The removal of one surface atom as Zr(g) on pristine ZrN(100) surface (0.84 nm² supercell) was studied in r2SCAN+rVV10 (remark: not checked against measurements; an upper bound), where its removal energy (at the easiest site found, with any ligands taken from the surface) equals 8.88 eV.
Within HSE06//r2SCAN+rVV10, the removal of one surface atom as GeCl(g) on Ge(111) with one H on every top Ge atom after H→Cl exchange of 4.8 per nm² (1.25 nm² supercell) (remark: not checked against measurements; an upper bound; its electronic state is in doubt) is found to have a removal energy (at the easiest site found, with any ligands taken from the surface) of 4.59 eV.
The removal of one surface atom as SiF4(g) on (0001)-oriented β-phase Si3N4 with surface densities of 6.0 F/nm² and 6.0 NH/nm², onto which 5.3 HF/nm² have then adsorbed (1.50 nm² supercell) was studied in HSE06//r2SCAN+rVV10 (remark: not checked against measurements; a rebuilt layer, which a real surface needn't reach; an upper bound), where its removal energy (at the easiest site found, with any ligands taken from the surface) equals 1.26 eV.
The removal of one surface atom as Pd(g) on bare Pd(111) following oxygen adsorption, 11.4 × 10¹⁴ cm⁻² O added (0.79 nm² supercell) was studied in r2SCAN+rVV10 (remark: not checked against measurements; a rebuilt layer, which a real surface needn't reach; an upper bound; its electronic state is in doubt; r2SCAN+rVV10's magnetism here may be an artefact), where its removal energy (at the easiest site found, with any ligands taken from the surface) equals 4.95 eV.
Within HSE06//r2SCAN+rVV10, the removal of one surface atom as H2O(g) on initially bare amorphous InGaZnO4, after adsorbing 7.7 HBr per nm² (1.16 nm² cell) (remark: not checked against measurements; a rebuilt layer, which a real surface needn't reach; an upper bound; one patch of a glass that a learned potential made) is found to have a removal energy (at the easiest site found, with any ligands taken from the surface) of 0.67 eV.
The removal of one surface atom as SiCl(g) on OH-capped Si(111) with 2.6 OH per nm² swapped for Cl (one OH on every top Si before exchange) (1.15 nm² supercell) was studied in rev-vdW-DF2//r2SCAN+rVV10 (remark: not checked against measurements; an upper bound), where its removal energy (at the easiest site found, with any ligands taken from the surface) equals 5.67 eV.
Within HSE06//r2SCAN+rVV10, the removal of one surface atom as SiI4(g) on 4H-SiC(0001), with one H on each top Si atom, after replacing 6.1 H per nm² by I (0.98 nm² cell) (remark: not checked against measurements; an upper bound; on the hexagonally stacked one of this polytype's two terraces) is found to have a removal energy (at the easiest site found, with any ligands taken from the surface) of 6.29 eV.
Within rev-vdW-DF2//r2SCAN+rVV10, the removal of one surface atom as WO2F2(g) on HF-dosed m-WO3(001), initially clean, at an uptake of 5.5 HF nm⁻² (1.08 nm² supercell) (remark: not checked against measurements; an upper bound) is found to have a removal energy (at the easiest site found, with any ligands taken from the surface) of 3.84 eV.